DFT results

crystal; space group; functional; remark; net moment [μB per atom]
BiMgSbO6; #150; r2SCAN+rVV10; -; 0.00
Ga2Al8As5P5; #115; HSE06; -; 0.00
Hg3Au2Ir3Te6; #63; r²SCAN; -; 0.00
Na23In(CN2)12; Cm; r²SCAN; -; 0.00
Sm5Ag2Sb; #140; r2SCAN+rVV10; 4f moments left out; 0.00
Li11Ga4C24; #164; r2SCAN+rVV10; -; 0.00
CoSiTe; P21/c; r2SCAN+rVV10; -; 0.00
tetragonal ZrOS; -; r2SCAN+rVV10; -; 0.00
HgCdAs4; #7; r2SCAN+rVV10; -; 0.00
Zn3Ti2O7; #36; r²SCAN; -; 0.00
Mg3HfTa6O20; #13; HSE06; -; 0.00
MoCo2Zn; #225; r²SCAN; -; 0.51
Li2Hg3Cd6GeTe4Se8; #81; r2SCAN+rVV10; -; 0.00
HoPdGa2; Cmcm; r²SCAN; 4f moments left out; 0.00
LiMgSbO4; #82; r²SCAN; -; 0.00
CaY3MgInSe8; #26; r2SCAN+rVV10; -; 0.00